When ScVMo4 [#12] is calculated with r2SCAN, the mean atomic volume is 16 Å^3/atom.
We ran r2SCAN on NbAl6 [#12] (uniaxially strained by +1.6% along [001]) and found that its electronic density of states near the Fermi level (within about 0.2 eV) is 0.450 states/eV per atom, its ΔE vs. the undeformed cell is 2.339 meV per atom and its applied uniaxial stress (σ > 0 for tension) is 2.953 GPa.
We ran HSE06 on Mn3IrRhTe8 [#8] (at a pressure of 4 GPa) (remark: doubtful: it relaxed to a cell whose proportions differ from the given one's by over 8%) and found that its net spin moment is 0.9 μB/atom.
We ran WC on Na2Li2SrP2 [#166] and found that its computed band gap E_g is 1.1 eV.
When Ti5Te6Se2 [#12] (at the lattice parameters of Hf5Te6Se2) is calculated with PBEsol, the electronic density of states near the Fermi level (within about 0.4 eV) is 0.852 states/eV per atom, the spin polarization P close to the Fermi level is 15.40 % and the highest spin magnetic moment among all atomic sites is 0.428 Bohr magnetons.
When C4H6Se4 [#14] (at the lattice parameters of C4H6S4) is calculated with rVV10 (remark: doubtful: the gap is so narrow that the bands may be crossed or inverted), the computed band gap E_g is 0.1 eV.
When Mg2ZrNi4Ge [#123] is calculated with HSE06, the mean atomic volume is 14 Å^3/atom.
When SnGeO4 [P21/c] is calculated with SCAN, the CBM effective mass is 0.22 m_e.
When Y6Sb5S [#12] is calculated with r2SCAN-L (remark: doubtful: it includes the strain energy of another functional's geometry), the formation energy per atom is -1.5 eV/atom.
We ran PBEsol on RbMgNaTe2 [#119] (remark: without LO-TO splitting) and found that its maximum zone-center phonon frequency (no LO-TO splitting) is 243 cm^-1.
When BaTa4C6 [#123] is calculated with PBEsol, the C33 is 266.1 GPa, the C44 is 43.63 GPa, the isotropic Poisson ratio (VRH) is 0.359, the polycrystalline longitudinal sound velocity is 5.093 km s⁻¹, the polycrystalline transverse sound velocity is 2.386 km s⁻¹ and the Debye temperature derived from elastic moduli is 325.7 K.
We ran LDA on MoW2Se3Te3 [#156] and found that its formation energy per atom is -0.1 eV/atom.
We ran PET-OMat-S (machine-learned potential) on GaIn4AsBi4 [#160] and found that its C44 is 12.98 GPa, its isotropic Poisson ratio (VRH) is 0.311, its polycrystalline longitudinal sound velocity is 2.799 km s⁻¹, its polycrystalline transverse sound velocity is 1.467 km s⁻¹ and its Debye temperature derived from elastic moduli is 146.6 K.
When RbTlZn2As2 [P-3m1] is calculated with PBEsol, the calculated density is 6.066 g/cc, the mean distance to the closest neighbouring atom is 2.776 Å, the a-axis length is 4.195 Å, the unit cell dimension c is 10.25 Å and the average distance from the As site to its 3 nearest neighbors is 2.426 Å.
We ran r2SCAN on AgCu3Al3 [#107] and found that its electronic density of states near the Fermi level (within about 0.2 eV) is 0.191 states/eV per atom.
We ran PET-OMat-S (machine-learned potential) on ScHf2Fe9 [#166] and found that its bulk modulus K is 117 GPa.